First-principles data

2H-SiC [P63mc], at 2 GPa | r2SCAN meta-GGA | computed bandgap energy: 2.6 eV; vs lab value: SiC (2H, P63mc) at ambient pressure: band gap 3.2 eV
antifluorite K2Te, +1% equibiaxial strain in (001) | GW (G₀W₀@PBEsol) | computed bandgap energy: 3.6 eV
CdAs2O6 [#162] | HSE06 hybrid DFT | computed bandgap energy: 3.9 eV
zinc-blende GaP [F-43m], +2.4% biaxial strain in the (001) plane, other dimensions held | PBE0@PBE | computed bandgap energy: 2.7 eV; vs lab value: unstrained GaP (sphalerite, F-43m): band gap 2.24 eV (298 K)